ωB97M-V//ωB97X-D3(BJ) gives the gas-phase dissociative electron attachment e⁻ + GeH2(AsH3) → GeH(AsH3)⁻ (rearranged) + H (remark: not checked against measurements) a thermochemical threshold at 0 K of 0.29 eV.

r²SCAN-D4//ωB97X-D3(BJ) gives the gas-phase dissociative ionization e⁻ + YCl2(OiPr) → YCl(OiPr) + Cl⁺ + 2 e⁻ (remark: not checked against measurements) a thermochemical threshold at 0 K of 18.31 eV.

B2GP-PLYP-D3(BJ)//ωB97X-D3(BJ) gives the gas-phase dissociative electron attachment e⁻ + RuMeF3 → RuMeF2⁻ + F (remark: not checked against measurements; a ground state's spin is unsure) a thermochemical threshold at 0 K of 1.32 eV.

B2GP-PLYP-D3(BJ)//ωB97X-D3(BJ) gives dissociative electron capture by gaseous SnClBr3 to give SnClBr2 + Br⁻ (remark: not checked against measurements) a thermochemical threshold at 0 K of -0.28 eV.

PBE0-D3(BJ)//ωB97X-D3(BJ) gives the gas-phase dissociative electron attachment e⁻ + Hf(NMe2)(OH) → Hf(OH)⁻ + NMe2 (remark: not checked against measurements) a thermochemical threshold at 0 K of 3.72 eV.

PBE0-D3(BJ)//ωB97X-D3(BJ) predicts that the reaction MoH3(g) + e⁻ → MoH2⁻(g) + H(g) (remark: not checked against measurements) has a thermochemical threshold at 0 K of 1.34 eV.

PBE0-D3(BJ)//ωB97X-D3(BJ) gives electron-impact ion-pair formation from gas-phase Fe(CO)5 producing Fe(CO)4⁻ and CO⁺ (remark: not checked against measurements; the double hybrid and the other functionals disagree) a thermochemical threshold at 0 K of 13.37 eV.

CCSD(T)//ωB97X-D3(BJ) predicts that the reaction CH2ClCH2Cl(g) + e⁻ → CH2ClCHCl⁺(g) + H(g) + 2e⁻ (parent molecule: 1,2-dichloroethane) has a thermochemical threshold at 0 K of 12.32 eV.

r²SCAN-D4//ωB97X-D3(BJ) predicts that the gas-phase dissociative ionization e⁻ + CHClBrI → CHClI⁺ + Br + 2 e⁻ has a thermochemical threshold at 0 K of 10.39 eV.

ωB97M-V//ωB97X-D3(BJ) gives the gas-phase ion-pair formation e⁻ + ZrCl4(PMe3) → ZrCl3(PMe3)⁺ + Cl⁻ + e⁻ (remark: not checked against measurements) a thermochemical threshold at 0 K of 7.01 eV.

B2GP-PLYP-D3(BJ)//ωB97X-D3(BJ) predicts that the gas-phase electron-impact dissociative ionization e + TiCl(NH2) → TiCl⁺ + NH2 + 2e (remark: not checked against measurements) has a thermochemical threshold at 0 K of 11.01 eV.

CCSD(T)//ωB97X-D3(BJ) gives the gas-phase electron-impact dissociative ionization e + SiF2(OH) → SiF2⁺ + OH + 2e (remark: not checked against measurements) a thermochemical threshold at 0 K of 14.17 eV.

PBE0-D3(BJ)//ωB97X-D3(BJ) gives the gas-phase dissociative electron attachment e⁻ + InCl3(NCMe) → InCl2(NCMe)⁻ (as loosely held pieces) + Cl (NCMe: acetonitrile) (remark: not checked against measurements) a thermochemical threshold at 0 K of 0.74 eV.

B2GP-PLYP-D3(BJ)//ωB97X-D3(BJ) predicts that the gas-phase dissociative electron attachment e⁻ + Si(allyl)(OMe)3 → Si(OMe)3⁻ + allyl (remark: not checked against measurements) has a thermochemical threshold at 0 K of 2.12 eV.

CCSD(T)//ωB97X-D3(BJ) gives the gas-phase dissociative ionization e⁻ + Co(CO)(NO)(OH2) → Co(CO)(OH2)⁺ + NO + 2 e⁻ (remark: not checked against measurements; a large triples correction) a thermochemical threshold at 0 K of 8.03 eV.

ωB97M-V//ωB97X-D3(BJ) gives the gas-phase dissociative electron attachment e⁻ + Si(O)HBr → SiOBr + H⁻ (remark: not checked against measurements) a thermochemical threshold at 0 K of 2.70 eV.